When Pt5SSe7Te2 [Cm] is calculated with optB88-vdW (remark: doubtful: it includes the strain energy of another functional's geometry), the formation energy is -0.3 eV/atom.

We ran PBE on the (001) surface of HfTi2N3 [Immm] (4.6 Å film) and found that its average distance from each atom to its closest neighbor is 2.126 Å, its slab thickness between the outermost nuclei is 3.102 Å and its shortest interatomic distance is 2.063 Å.

When a neutral Ga-on-Al antisite (site 2 of 2) in In2GaAl2As5 [Cm] (30-atom cell, from the pure elements) is calculated with MACE-MPA-0 (machine-learned potential), the defect formation energy is 0.3 eV.

We ran PBE on In4SbAs3 [P-43m] and found that its mean atomic volume is 31 Å³/atom.

When rhombohedral ordered Sn0.25Ge0.75I2 [R-3m] is calculated with rVV10, the calculated density is 4.918 g/cm3, the average distance from each atom to its closest neighbor is 3.081 Å, the unit-cell parameter a is 8.712 Å, the lattice constant c is 20.84 Å, the average distance d_avg from Ge to the 6 nearest atoms is 3.072 Å and the average distance d_avg from Sn to the 6 nearest atoms is 3.192 Å.

We ran SevenNet-0 (machine-learned potential) on the (111) surface of ceria (CeO2) (6.3 Å film) and found that its E_surf is 0.7 J m-2. In experiments on CeO2 (Fm-3m), the mean surface energy is 0.86 J/m² (surface enthalpy, hydrated surface, averaged over facets, calorimetry on nanoparticles).

We ran WC on the (001) surface of monoclinic NiCoSi4 [C2/m] (12.8 Å film) (remark: doubtful: it includes the strain energy of another functional's geometry) and found that its E_surf is 2.1 J m-2.

When a (11-20) film of YGa2 (about 13 Å thick, with Li for the outermost Ga) is calculated with r²SCAN, the density of electronic states g(E) within roughly 0.2 eV on either side of the Fermi level is 0.728 states/eV per atom.